r²SCAN+rVV10//rev-vdW-DF2 run on reaction Ru(EtCp)2* → Ru(cyclo[C(CH2CH2)CHCHCHCH])(EtCp)* + H* on Ru(10-11) (remark: the same calculation in rev-vdW-DF2 missed its lab check) finished: activation energy from the adsorbed reactant = 0.77 eV, ETS − E(gas-phase reactant) = -1.29 eV
r²SCAN+rVV10//rev-vdW-DF2 run on reaction Mo(C6H6)2* → Mo(cyclo[CCHCHCHCHCH])(C6H6)* + H* on Mo(110) precovered with 1.1 C6H6 per nm², A = 1.75 nm² (remark: the same calculation in rev-vdW-DF2 missed its lab check on clean surfaces' barriers) finished: activation energy from the adsorbed reactant = 0.76 eV, change in transition-state energy from the clean surface, with both energies relative to the gas = 0.35 eV
r²SCAN+rVV10//rev-vdW-DF2 run on dissociation of adsorbed RhCl(CO)₂ into adsorbed Rh(CO)₂ and Cl on O-precovered Rh(111) (9.9 O atoms per nm²), A = 1.01 nm² (remark: the same calculation in rev-vdW-DF2 missed its lab check on clean surfaces' barriers; the layer rearranges into a higher form than its reference, and a lower one may exist; the search may have missed a lower arrangement of the layer; the slab's lower magnetic state isn't used) finished: activation energy from the adsorbed reactant = 0.66 eV, Ea,rev (from separately adsorbed products) = 0.13 eV, ETS − E(gas-phase reactant) = -1.70 eV, change in transition-state energy from the clean surface, with both energies relative to the gas = 2.18 eV
r²SCAN+rVV10//rev-vdW-DF2 run on Ir(acac)2* → Ir(acac)* + acac* on Ir(211), acac: acetylacetonate (remark: the same calculation in rev-vdW-DF2 missed its lab check; the saddle is mainly another motion than the bond's breaking) finished: activation energy from the adsorbed reactant = 0.60 eV